First-principles data

r2SCANh run on LaAlH6 in R-3m finished: volume = 9.5 Å3/atom
PET-OMAD-S (machine-learned potential) run on LiZrPd2 in P63/mmc finished: lowest zone-center optical phonon frequency (negative if imaginary) = 81.17 1/cm
PBEsol run on Ag2NiPbO4 in P2/m (remark: not the ground state) finished: volume = 13.8 Å3/atom
LDA run on BaCaRu2O6 in Pmn21 finished: near-Fermi-level density of states (DOS, window half-width ≈ 0.4 eV) = 0.832 states/eV per atom
r2SCAN run on Nb8Fe in Fmmm finished: longest Fe bond length in the first coordination shell = 2.769 angstrom
PET-OMat-S (machine-learned potential) run on dilithium disulfide (LiS) in Fm-3m finished: energy relative to the P63/mmc phase = 431.1 meV/atom
r2SCAN+SOC run on PdCuSn4 in P4/mmm, +1.5% uniaxial strain along [001] finished: volume = 22.5 Å3/atom
r2SCAN run on Pb2ZnSnTe4 in P2/m finished: mass density = 7.375 g/cm³, mean nearest-neighbor separation = 3.067 angstrom, unit-cell edge length a = 7.665 angstrom, b = 4.439 angstrom, lattice constant c = 7.768 angstrom, lattice angle β of the conventional cell = 109.2 °
WC run on Ge3Si in Pmma (remark: doubtful: it includes the strain energy of another functional's geometry) finished: formation energy = 0.02 eV per atom
r2SCAN+D3(BJ) run on 6R-tantalum(IV) selenide, uniaxially strained by +1% along [11-20], zero transverse strain finished: near-Fermi-level density of states (DOS, window half-width ≈ 0.2 eV) = 0.607 states/eV per atom, elastic strain energy = 1.109 meV/atom, axial stress under uniaxial loading (tensile positive) = 1.578 GPa
r2SCAN run on CsRbHg2SbP in P-3m1 finished: calculated band-gap energy = 0.00 eV
HSE06 run on CuInSbO4 in Imma finished: near-Fermi-level density of states (DOS, window half-width ≈ 0.4 eV) = 0.121 states/eV per atom